HSE06 with spin–orbit coupling predicts that p-type carriers in orthorhombic GaAsO4 in C222_1 (remark: The holes are so heavy that they may hop rather than move in bands, which the calculation assumes) has a maximum S²σ/τ at 300 K of 13 ×10¹⁰ W/(m K² s), a maximum S²σ/τ at 600 K of 15 ×10¹⁰ W/(m K² s) and a maximum S²σ/τ at 900 K of 15 ×10¹⁰ W/(m K² s).
r²SCAN with spin–orbit coupling predicts that electrons in Y5ScN6 in C2/m (remark: The undoped crystal's own electrons and holes change the coefficient by 10 μV/K or more up to 10¹⁸ per cm³ at 600 K and up to 10¹⁹ at 900 K, and the second set's often at heavier doping and lower temperature too. Those values hang on the gap, and on giving electrons and holes the same relaxation time. r2SCAN usually makes a gap too narrow. HSE06 gives these bands a gap of 1.05 eV) has a maximum S²σ/τ at 300 K of 9.4 ×10¹⁰ W/(m K² s), a maximum S²σ/τ at 600 K of 25 ×10¹⁰ W/(m K² s) and a maximum S²σ/τ at 900 K of 45 ×10¹⁰ W/(m K² s).